formula & symmetry & case & theory & remark & result & lab value \\
\hline
Al2TeSe & R3m & - & LDA & - & volume 27.0 Å³/atom & - \\
TaWC2 & Pmm2 & - & PBEsol & - & E$_{form}$ -0.22 eV/atom & - \\
monoclinic PbSO$_3$ (lead sulfite) & P2$_1$/m, No. 11 & - & HSE06@PBE & doubtful: the step to a band edge, which was taken from another method's bands, may not hold here & theoretical E$_g$^dir 4.426 eV & - \\
rhombohedral ordered InP$_{0.25}$As$_{0.5}$Sb$_{0.25}$ & R3m, No. 160 & biaxially strained by +3% in the (0001) plane & LDA & - & volume 29.6 Å³/atom & - \\
orthorhombic Al$_3$B$_5$N$_8$ & Pmm2, No. 25 & - & optB88-vdW & doubtful: it includes the strain energy of another functional's geometry & E$_{form}$ -1.05 eV/atom & - \\
NbWS$_2$Te$_2$ & - & nanosheet & r2SCAN & - & average nearest-neighbor distance 2.529 Å; vertical distance between the top and bottom atoms 3.359 Å; unit-cell edge length a 3.464 Å; cell length b 6.008 Å; avg. NN distance at the Nb site (3 neighbors) 2.458 Å & - \\
rhombohedral ordered Ga$_{0.5}$Al$_{0.5}$As$_{0.5}$Sb$_{0.5}$ & R3m, No. 160 & - & LDA & - & unit-cell edge length a 4.149 Å; c 20.33 Å; mass density 4.823 g/cm3; average nearest-neighbor distance 2.494 Å & - \\
CoFe2 & Fmmm & -1% biaxial strain in the (001) plane & PBE & - & volume 11.4 Å³/atom & - \\
In2Al5N7 & I-4m2 & - & PET-OMat-S (machine-learned potential) & - & lowest optical phonon frequency at Γ (imaginary shown as negative) 84.04 1/cm & - \\
orthorhombic CoNiGeSi & Pmc2$_1$, No. 26 & [100] axis strained uniaxially by +1.5% & PBE & - & density of states within about 0.2 eV of the Fermi energy 0.339 states/eV per atom; strain-induced change in total energy 0.287 meV atom⁻¹; tension-positive uniaxial stress 0.413 GPa & - \\
hexagonal potassium bismuthide & P6$_3$/mmc, No. 194 & - & PBEsol & doubtful: it includes the strain energy of another functional's geometry & E$_{form}$ -0.39 eV/atom & formation enthalpy = -226.5 kJ/mol \\
monoclinic W$_3$SnS$_6$Se$_2$ & Pm, No. 6 & biaxially strained by +2% in the (001) plane & PBE+D3(BJ) & - & unit-cell edge length a 5.984 Å; cell length b 3.333 Å; c 12.04 Å; mass density 7.060 g/cm3; average nearest-neighbor distance 2.460 Å; shortest S nearest-neighbour distance 2.387 Å & - \\
hexagonal WN (tungsten mononitride) & P6$_3$mc, No. 186 & - & PW91 & - & E$_{form}$ -0.14 eV/atom & WN (δ, WC-type, P-6m2): formation enthalpy = -24.5 kJ/mol (298 K) \\
B1 silver chloride & - & - & GW (G0W0@PBE) & - & theoretical energy band gap 2.18 eV & band gap = 3.25 eV (0 K, indirect) \\
YAlO3 & Imma & -2.25% uniaxial strain along [100] & r2SCAN & - & unit-cell edge length a 5.085 Å; cell length b 7.458 Å; c 5.261 Å; mass density 5.456 g/cm3; average nearest-neighbor distance 1.949 Å; shortest Al nearest-neighbour distance 1.863 Å & unstrained YAlO3 (perovskite, Pnma): density = 5.37 g/cm³ (single crystal) \\
CdCo4O5 & I-4m2 & - & PET-OMat-S (machine-learned potential) & - & incompressibility 117 GPa & - \\